## monoclinic hafnia [P21/c], defect pair of a Sc-for-Hf substitution and the H interstitial, in its lowest form at each charge
HSE06 results
remark: the pair may not be bound; it may have changed its form; not checked against measurements
formation enthalpy change of the defect in charge state -2 with -2% equibiaxial strain in the (001) plane, Fermi energy at the valence-band edge: 252 meV